Simulation summary

Sb4Se2S (R-3m), under an applied pressure of 1.5 GPa
functional: LDA
wavenumber of the lowest-lying optical phonon at the Brillouin zone centre (negative if imaginary): 46.40 cm-1

chalcopyrite CuBSe2, (100) biaxial strain, ε = -3%
functional: PBEsol
wavenumber of the lowest-lying optical phonon at the Brillouin zone centre (negative if imaginary): 62.32 cm-1

Sc6Bi2SbS3 (C2/m), +1.6% uniaxial strain along [010], other dimensions held
functional: MACE-MPA-0 (machine-learned potential)
wavenumber of the lowest-lying optical phonon at the Brillouin zone centre (negative if imaginary): 64.94 cm-1

Hg4SeTe3 (I-42m), on the lattice of Cd4SeTe3
functional: PBEsol
wavenumber of the lowest-lying optical phonon at the Brillouin zone centre (negative if imaginary): 16.04 cm-1